Calculated properties

Mg5In6Ga in Immm, (001) surface, 13.5 Å film / N12 (remark: doubtful) / electronic DOS in a window of about ±0.2 eV centered on the Fermi energy 0.442 states/eV per atom
BaPtZn in P-6m2, (11-20) facet, 13.2 Å film / DFT (r2SCAN) (remark: doubtful) / electronic DOS in a window of about ±0.2 eV centered on the Fermi energy 0.355 states/eV per atom
ZrVGe in I4/mmm, (001) facet, 7.2 Å film / r2SCAN+rVV10 / electronic DOS in a window of about ±0.2 eV centered on the Fermi energy 0.793 states/eV per atom
Fe2ZnAl in I-4m2, (100) surface, 7.2 Å film / r2SCAN+rVV10 / electronic DOS in a window of about ±0.2 eV centered on the Fermi energy 0.632 states/eV per atom / spin polarization near EF -43.17 % / highest spin magnetic moment among all atomic sites 2.950 μB
Ca3Ga4Si2 in C2/m, (001) facet, 16.5 Å film / DFT (PBEsol) / electronic DOS in a window of about ±0.2 eV centered on the Fermi energy 0.303 states/eV per atom
Ni2TlSe2 in I4/mmm, (101) facet, 3.7 Å film / rVV10 / electronic DOS in a window of about ±0.2 eV centered on the Fermi energy 0.855 states/eV per atom
ZrW4Mo5 in P4/mmm / HISS / electronic DOS in a window of about ±0.2 eV centered on the Fermi energy 0.333 states/eV per atom
PtAu2 in P-3m1, (10-11) facet, 11.6 Å film / DFT (r2SCAN) / electronic DOS in a window of about ±0.2 eV centered on the Fermi energy 0.436 states/eV per atom